- nitrided GeO₂ on (001) germanium, Ge atom (bonded to 1 O at 1.78 Å and 3 Ge at 2.44 to 2.49 Å; 0.8 Å into the Ge from the interface) in a stack: HSE06 (remark: one small model of the interface) q_IAO(Ge) in the ground state 0.50 e
- free-standing ZrO₂ slab (parent phase: tetragonal P42/nmc, orientation: (110), cation layers: 8), (a, b, c) = (3.6, 3.6, 5.2) Å for indexing, 2:1 F-for-O exchange on both faces, 2 O replaced per face per 26 Å² cell: one-shot HSE06 on r²SCAN+rVV10 orbitals and geometries (remark: not checked against measurements; it may have no barrier to the lower form; only metastable; the k-mesh can miss a band edge) electron affinity E_vac − EC (bulk EC, avg. of both faces) 3.13 eV
- Cu₂O(100) slab with 5.6 bridge-bonded OH per nm² (native Cu oxide model), reaction O-H* + Mo(MeCp)(CO)2(NO) → O-Mo(CO)2(NO)* + MeCpH (Mo(MeCp)(CO)2(NO) = dicarbonyl(methylcyclopentadienyl)(nitrosyl)molybdenum), simulation cell cross-section 1.43 nm²: HSE06-D3(BJ)//r²SCAN+rVV10 (remark: not checked against measurements) E(adsorbed products) − E(separated reactants) -0.02 eV, reaction energy from the separated reactants to the separated products 0.59 eV, desorption energy E_des of the gas-phase product 0.61 eV
- Lu-doped rocksalt GaN with 16.7% of the cation sites substituted, zero stress, one Ga₄₀Lu₈N₄₈ special quasirandom structure (SQS): HSE06 on r²SCAN+rVV10 geometries (remark: not checked against measurements) E_VBM − E_VBM(wurtzite), aligned at the anions 0.52 eV, ΔEc relative to wurtzite (anion-aligned) -0.45 eV
- gaseous RhBr(CO)3, name: bromotricarbonylrhodium: CCSD(T)//ωB97X-D3(BJ) (remark: not checked against measurements) vertical ionization potential 9.23 eV, AIE 9.02 eV, electron affinity (vertical) 1.02 eV, electron affinity E(optimized neutral) − E(optimized anion) 1.58 eV, anion VDE 2.48 eV
- gaseous Mo(NtBu)(OH)⁺, triplet, cation of: (tert-butylimido)(hydroxo)molybdenum: ωB97X-D3(BJ) distance between the molybdenum and nitrogen atoms 1.667 angstrom, distance between the molybdenum and oxygen atoms 1.840 angstrom, nitrogen–molybdenum–oxygen angle 115 deg
- AlLi₂Rh in F4̄3m: r2SCAN (remark: not checked against measurements) fraction of the Fermi surface area on open sheets 54 %, closed hole pocket share of the Fermi surface area 37 %, Se,closed/SFS (area ratio, closed electron pockets to total Fermi surface) 10 %
- otherwise H-covered Si(110), reaction SnH3* → SnH* + H2(g) (elimination from an adsorbed fragment; the group's H leaves with one of its own H atoms) at two bonded surface atoms (Si-SnH3 and Si-H), 1.25 nm² cell: rev-vdW-DF2//r²SCAN+rVV10 (remark: not checked against measurements; a higher saddle may lie on the way; the surface rearranged as it relaxed) forward activation energy 1.17 eV, energy barrier of the reverse surface reaction, from adsorbed products 0.90 eV
- (101) face of alpha-cristobalite SiO₂ carrying 4.9 hydroxyls per square nanometre as single silanols, surface O atom (bonded to H and Si, and to B of the adsorbate; donating an H bond to O; level with the adsorbate-free surface's top heavy atom) beside intact adsorbed BF3, adsorbate coverage of 0.61 per nm²: r²SCAN on r²SCAN+rVV10 geometries Q_Bader of O (ground state) -1.51 e, final-state partial charge on O from Bader analysis, including the charge of the core hole -1.05 e
- thermal ALD of Mo on Mo(321) from MoO2I2, then H2O, doses: 10 Pa for 2 s then 100 Pa for 10 s, with 5 s purges: a mean-field microkinetic model on RPBE//rev-vdW-DF2 (worse than guessing on published processes) (remark: this model missed its lab check; every site acts as a step edge in the model; saturation is unsure, as dense layers rebuild the surface; no growth of Mo; that may be false, as this functional puts deposition too far uphill) net Mo loading per cycle at T = 100 °C 0.00 atoms/nm², net Mo loading per cycle at T = 200 °C 0.00 atoms/nm², net Mo loading per cycle at T = 300 °C 0.00 atoms/nm², net Mo loading per cycle at T = 400 °C -0.0056 atoms/nm²
- amorphous Ta₂O₅ surface bearing 4.7 OH groups per nm², reaction Hf(OiPr)4 → Hf(OiPr)3* + OiPr* (Hf(OiPr)4 = tetraisopropoxohafnium), 1.27 nm² supercell, gas pressure 10 Pa: transition-state theory on optB88-vdW//r²SCAN+rVV10 (remark: r2SCAN+rVV10 missed its lab check on sticking probabilities; crowded by its periodic images; one patch of a glass that a learned potential made; the adsorbed molecule has a nearly broken bond; the saddle may be that of another motion; the slab has a lower form; with estimated vibrations) log10 of the first-order rate constant for reaction of the adsorbed species, in s⁻¹, at 250 °C 7.3
- gas-phase dissociation In(MeCp)Me⁻ (rearranged) → In(MeCp) + CH3⁻: ωB97M-V//ωB97X-D3(BJ) (remark: not checked against measurements) energy of dissociation at 0 K 1.96 eV
- (0001) surface of β-Si₃N₄ with NH₂ and NH coverages of 6.0 and 6.0 nm⁻², Cl atom (in Cl3Zr; bonded to Zr) of the adsorbed product of the step N-H* + ZrCl4 → N-ZrCl3* + HCl, adsorbate coverage of 0.67 per nm²: r²SCAN on r²SCAN+rVV10 geometries (remark: the product may have lower forms) Q_Bader of Cl (ground state) -0.69 e, final-state partial charge on Cl from Bader analysis, including the charge of the core hole 0.04 e, gain in QTAIM electron population of the adsorbate due to the core hole (exaggerates the charge transfer) 0.24
- L12 Ir₃Ti, r2SCAN lattice parameters and atomic positions: HSE06 + Boltzmann transport with a constant mean free path (remark: not checked against measurements) orbital magnetoresistance with the field perpendicular to the current (three-axis average, field × mean free path = 100 T nm) 0.76 %, orbital magnetoresistance with the field perpendicular to the current (three-axis average, field × mean free path = 1000 T nm) 26 %, longitudinal Lorentz-force magnetoresistance Δρ/ρ0 (three-axis mean, B × mean free path = 100 T nm) 0.23 %, longitudinal Lorentz-force magnetoresistance Δρ/ρ0 (three-axis mean, B × mean free path = 1000 T nm) 6.5 %
- amorphous In-Ga-Zn oxide (In:Ga:Zn = 1:1:2), O atom (of a hydroxyl; neighbours Zn at 2.03 Å (which has 4 O), Zn at 2.11 Å (5 O), In at 2.18 Å (6 O); H at 0.983 Å; 0.98 Å from the defect) at interstitial H (charge +1; as a hydroxyl; nearest metals In at 2.5 Å, Zn at 2.5 Å, Zn at 2.5 Å, Ga at 2.9 Å and In at 3.2 Å): HSE06 ΔSCF on r²SCAN geometries (remark: a learned potential made the glass; without the cell's charged background, about 0.2 eV higher per unit of positive charge) O 1s XPS binding energy shift vs. the mean over O atoms in the defect-free film 1.92 eV
- the third intermediate in the aqueous cleavage of the Si-N bond of Si(NH2)3-NHSi(OH)3 (a cluster model of silicon nitride) by acid hydrolysis with H3O⁺, 3 further explicit waters, etchant at 1 mol/L, associative path; at this point: adduct: B3LYP-D4/C-PCM Si(central)–N(leaving) bond length 1.736 angstrom, internuclear separation R(Si–O) of the new bond 1.669 angstrom, new bond–leaving group bond angle 119 deg
- wurtzite Ga₀.₇₅Sc₀.₂₅N doped with 4.17% Lu on the cation sites, zero stress, one Ga₃₄Sc₁₂Lu₂N₄₈ SQS supercell, best unconstrained minimum-energy path found for switching 48 f.u.: LDA (remark: not checked against measurements) polarization switching barrier 87.8 meV per formula unit
- bare Ru(0001) surface, reaction Ta(NMe2)5 → Ta(NMe2)4* + NMe2* (Ta(NMe2)5 = pentakis(dimethylamido)tantalum) at a full inhibitor layer of butanethiol (bound by BuSH → C4H9S* + ½ H2; 5.7 per nm²), 1.57 nm² supercell, gas pressure 10 Pa: transition-state theory on optB88-vdW//r²SCAN+rVV10 (remark: not checked against measurements; a surface atom is drawn up, over an unknown barrier; from a constrained structure, not a true saddle; the final products' energy is unknown; the top may be a constrained point on the way into the layer; with estimated vibrations) base-10 logarithm of the per-site net rate in s⁻¹ at 150 °C, assuming no competing reactions -74.2, base-10 logarithm of the per-site net rate in s⁻¹ at 250 °C, assuming no competing reactions -61.3, base-10 logarithm of the per-site net rate in s⁻¹ at 350 °C, assuming no competing reactions -52.4
- corundum (Al₂O₃), carbon dopant on an oxygen site complexed with an oxygen monovacancy, charge +1, spin 1/2, about C1 symmetry, nucleus: Al with 5 O at 1.88 to 2.02 Å and 1 C at 1.99 Å, 1.99 Å from the atom with the most spin: DD-PBE0 on HSE06 geometries quadrupole coupling constant CQ(²⁷Al) -7.00 MHz, ∫(ρ↑ − ρ↓) dV over the atom's Voronoi cell 0.032 electrons
- Zn and Zr co-doped wurtzite Al₀.₇₅Sc₀.₂₅N (4.17% and 4.17% of cation sites, respectively), zero stress, one Al₃₂Sc₁₂Zr₂Zn₂N₄₈ special quasirandom structure (SQS): r2SCAN (remark: not checked against measurements) unit-cell edge length a 3.253 angstrom, c-axis lattice parameter 5.030 angstrom
- inward diffusion of O at the Al/Rh-terminated RhAl(110) surface, the most weakly bound atom of an adsorbed layer of 5.3 O atoms/nm² (4 per cell), with the others left on the surface, from its most stable site on the surface to that up to 2.15 Å deep: BEEF-vdW + harmonic transition-state theory on rescaled rev-vdW-DF2 geometries and vibrations (remark: not checked against measurements) lg(k/s⁻¹) at 200 °C -11.8, lg(k/s⁻¹) at 300 °C -7.5, lg(k/s⁻¹) at 400 °C -4.5
- gas-phase dissociative electron attachment e⁻ + AlEtCl → AlEt + Cl⁻: PBE0-D3(BJ)//ωB97X-D3(BJ) (remark: not checked against measurements) Eth (thermochemical, 0 K) 0.27 eV
- SiO₂/Al₀.₂₅Ga₀.₇₅N structure with polar interfaces, Ga atom (bonded to 4 N at 1.92 to 1.95 Å; 1.4 Å into the Al0.25Ga0.75N from the interface at the N face (000-1) of Al0.25Ga0.75N) in a stack: r²SCAN ΔSCF on HSE06 geometries (remark: atoms' shifts narrowly missed their lab check; one small model of the interface) Ga 2p chemical shift from the average binding energy in the bulk-like region of the Al₀.₂₅Ga₀.₇₅N 0.32 eV
- tetragonal (P42/nmc) ZrO2 with S on 6.25% of the anion sites, Zr₃₂O₆₀S₄ cell at its equilibrium lattice parameters: r²SCAN+rVV10 (remark: the tetragonal cell is distorted, and is tetragonal only on average) effective coordination number of Zr 6.2, average bond length lav of Zr 2.149 angstrom, effective coordination number of O 3.2, average bond length lav of O 2.146 angstrom, effective coordination number of S 4.1, average bond length lav of S 2.555 angstrom
- HfO₄Zr in Pc, interstitial copper diffusion, an ordered alloy, path: the lowest for long-range travel along one line, charge +1: r2SCAN (remark: a rival form or path lies close; not checked against measurements) migration volume (positive if pressure raises the barrier) 3.3 Å³, dE_m/dε for in-plane biaxial strain, (001) plane (ε > 0 in tension) -83 meV/%, strain coefficient of the migration energy under uniaxial tension along [100] -63 meV/%
- adlayer of NiCp on Al/Ni-terminated NiAl(110), cell cross-section 1.64 nm^2: rev-vdW-DF2 work function Φ at 4.3 nm⁻² 4.12 eV, mean atoms-in-molecules (Bader) net charge per adsorbate at 4.3 per square nanometre -0.60 e
- the reaction SiI3N(CH3)2* → SiI2N(CH3)2* + I* on Si-terminated TiSi(210) (axes b < c < a): harmonic transition-state theory on r²SCAN+rVV10//rev-vdW-DF2 (remark: the same calculation in rev-vdW-DF2 missed its lab check on barriers) log10 of the forward rate constant in s⁻¹ at 200 °C 11.1, log10 of the forward rate constant in s⁻¹ at 300 °C 11.4, log10 of the forward rate constant in s⁻¹ at 400 °C 11.6, log10 of the site-normalized backward rate constant in s⁻¹ at unit coverages, 300 °C -4.1, log₁₀ of the surface reaction probability per collision from the gas phase at 300 °C 0.0
- Ru on the Ti site at the (131) twin boundary in C54 TiSi₂, Ti site, 3.2 Å from GB plane, Γ = 1/(0.73 nm²), axes a < b < c: r2SCAN (remark: not checked against measurements) bulk-to-segregation-site energy difference for the solute, substitutional in bulk TiSi₂ as reference (negative = exothermic segregation) 0.29 eV
- gas-phase dissociation HfCl2(OtBu) → HfCl(OtBu) + Cl: r²SCAN-D4//ωB97X-D3(BJ) (remark: not checked against measurements; the spin-orbit correction may lower a closed shell slightly too much) bond dissociation energy (BDE) at 0 K 5.44 eV
- α-AlF3(01-12) with one added AlF3 unit, reaction Al(C2H5)2* + F* + C2H6(g) → Al(C2H5)3* + HF(g) at the added Al atom (originally bonded to 5 F), 1.92 nm² cell: r²SCAN+rVV10 (remark: not checked against measurements; a state may be metastable) energy change on ligand uptake 3.04 eV
- reactant complex of the gas-phase addition Ta((CH3)3CN)(N(CH3)2)3 + CH3OH → Ta((CH3)3CNH)(N(CH3)2)3(CH3O), total electron spin 0: ωB97X-D3(BJ) distance between the H and O atoms whose bond is broken in the reaction 0.98 angstrom, H–O Mayer BO (bond cleaved in the reaction) 0.92, r(Ta–O) for the bond made in the reaction 3.74 angstrom, Mayer bond order of the Ta–O bond formed in the reaction 0.04, r(H–N) for the bond made in the reaction 2.02 angstrom, Mayer bond order of the H–N bond formed in the reaction 0.06
- Ag(H₂O)₅+ + C₃H₄N₂ = Ag(C₃H₄N₂)(H₂O)₃+ + 2 H₂O (in water), ligand, in any protonation state: pyrazole: ωB97M-V/C-PCM//B3LYP-D4 with no outer waters (remark: the same calculation in ωB97M-V/SMD missed its lab check; a structure keeps a stray imaginary mode) common logarithm of the equilibrium binding constant at 25 °C 2.6